Calculations on MgZnO2 (Pmc21) with In on 12.5% of the Mg sites (2.6×10²¹ cm⁻³) (ordered alloy, periodic array of neutral dopants, at the undoped r2SCAN lattice, site symmetry m) with r2SCAN meta-GGA (remark: not checked against measurements) yield an average first-shell distance around indium of 2.095 Å, a distance from In to its closest neighboring atom of 2.086 Å, a maximum nearest-neighbor (NN) distance d$_{max}$ of In of 2.111 Å, an In displacement from the substitutional site of 0.00 Å and an average first-nearest-neighbor (1NN) distance at the host site prior to substitution of 1.964 Å.